DFT results

Q: What does PBE+D3(BJ) give for Sn5S3Se7 [Cm]?
A: The avg. interlayer spacing is 5.971 Å.

Task: estimate the PBE+D3(BJ) result for ZrMoSe4 [Cm].
Answer: avg. interlayer spacing 6.184 Å

Task: estimate the PBE+D3(BJ) result for monoclinic ordered Hf0.5Zr0.5STe [#6].
Answer: avg. interlayer spacing 6.215 Å

Q: What does PBE+D3(BJ) give for an isolated sheet of trigonal BeCl2 [#164] (4-layer) (remark: doubtful)?
A: The avg. interlayer spacing is 5.751 Å.